4H-SiC (P63mc), Sc on Si's site next to interstitial O, 4H polytype, charge 0, spin 1/2, on the quasi-cubic site of Si, about Cs symmetry, nucleus: C with 4 Si at 1.88 to 1.89 Å, 2.87 Å from the atom with the most spin, mean of 2 alike; DD-PBE0 on HSE06 geometries; ¹³C Fermi contact term a 19.8 MHz; dipolar ¹³C hyperfine coupling constant T (A∥ = a_iso + 2T) 4.77 MHz; local spin population from Voronoi analysis 0.044 electrons